Simulation summary

sapphire (alumina), mercury atom occupying an aluminum lattice site, net spin 1 μB at charge 0 and 0 μB at charge -1 by r2SCAN + one-dimensional multiphonon theory with HSE06 coupling (remark: the carrier changes its orbital on the way; from an extrapolated curve; other routes probably dominate; such values missed their lab check badly, and real capture can be far faster) -> direct multiphonon capture cross-section at 300 K (hole capture at charge -1) 1.3e-17 cm²
antipolar orthorhombic (Pbca) HfO2 with La on 6.25% of cation sites, compensating vacancies on 1.56% and uncompensated vacancies on 1.56% of O sites, stress-free, one quasi-random Hf30La2O62 cell by DFT-LDA (remark: not checked against measurements) -> energy relative to the polar Pca21 phase -12.6 meV per formula unit
hydroxylated monoclinic ZrO2(-111), with 4.5 bridging OH per nm², O atom (bonded to C and Si, and to Zr of the surface) of intact adsorbed SiMe3(OMe), coverage 0.75 per nm² by r2SCAN ΔSCF on r2SCAN+rVV10 geometries (remark: its lab check passed, but had no case like this; a bond of the surface opens) -> core-level O 1s binding energy (from the vacuum level of the adsorbate-free surface, calibrated to one measured line) 537.52 eV, core-level O 1s binding-energy shift (relative to the substrate's own line) 2.86 eV, initial-state part of the O 1s shift (relative to the substrate's own line) 1.64 eV, final-state (screening) part of the O 1s shift (relative to the substrate's own line) 1.22 eV
structurally distorted (100)-oriented cubic TaN with a bare surface, C atom (bonded to 3 C and Ru) of intact adsorbed Ru(EtCp)2, coverage 0.65 per nm² by r2SCAN+rVV10 (remark: the thin slab distorts; the surface is metastable, as it has a lower form; a lower magnetic state wasn't used; partly dissociated, with a bond stretched by over 18%; a bond of the surface opens) -> shortest bond length C-C 1.42 Å, longest bond length C-C 1.49 Å, bond length C-Ru 2.41 Å, height above the adsorbate-free surface's top heavy atom 3.1 Å